With r2SCAN, we obtain for Ni$_5$Pd$_4$ [I4/mmm, tetragonal] a formation energy of 0.02 eV/atom.
Calculations on La$_3$ZnN [Pm$\bar{3}$m, cubic] with r2SCAN yield a bulk modulus of 65 GPa.
With r2SCAN, we obtain for Sc$_6$Co$_5$ [I4/mmm, tetragonal] a root-mean-square Fermi velocity of 4.63 10⁵ m/s, a plasma frequency along a of 3.90 eV, a plasma frequency along b of 3.90 eV and a plasma frequency along c of 3.03 eV.
With an optimally tuned hybrid, we obtain for SiC$_6$P$_2$H$_{18}$Cl$_4$ [P2$_1$/c, monoclinic] a theoretical band gap of 7.39 eV.